Calculated properties

Task: estimate the HSE06 result for cubic (NH$_4$)$_2$B$_{12}$H$_{12}$ in Fm$\bar{3}$.
Answer: theoretical band gap 7.03 eV

Q: What does HSE06 give for SrCa7Mn7CrO21 in P1?
A: The theoretical band gap is 0.00 eV.